Computed values

According to DD-r²SCANH with spin-orbit coupling, TiSn7O16 (Immm) has a calculated energy band gap of 4.4 eV. According to HSE06+D3, orthorhombic AgMgGaTe<sub>3</sub> (No. 20) has a calculated energy band gap of 1.9 eV. According to r²SCAN, hexagonal BaPt<sub>3</sub>Cu<sub>2</sub> (No. 191) has a calculated energy band gap of 0.0 eV. According to HSE, orthorhombic Cs<sub>3</sub>OCl (No. 62) has a calculated energy band gap of 3.1 eV. According to HSE, rhombohedral SrBi<sub>2</sub>Se<sub>4</sub> (No. 166) has a calculated energy band gap of 1.2 eV. At the HSE level, TcSb2 (Pnnm) shows a calculated energy band gap of 0.0 eV. According to HSE, triclinic Zn<sub>2</sub>GaV<sub>3</sub>O<sub>11</sub> (No. 2) has a calculated energy band gap of 4.2 eV. At the HSE level, Ti4BeN2 (Cmcm) shows a calculated energy band gap of 0.0 eV. At the GW (G₀W₀@r²SCAN) level, ZnAlSbTe (R3m) (start: r²SCAN) shows a calculated energy band gap of 2.3 eV. According to an optimally tuned hybrid with spin-orbit coupling, AgCu3Al4Te8 (P1) has a calculated energy band gap of 2.4 eV. According to HSE, rhombohedral Mg<sub>8</sub>PdAl<sub>15</sub>O<sub>32</sub> (No. 166) has a calculated energy band gap of 2.2 eV. At the HSE level, orthorhombic K<sub>2</sub>PdTe<sub>2</sub> (No. 71) shows a calculated energy band gap of 0.9 eV.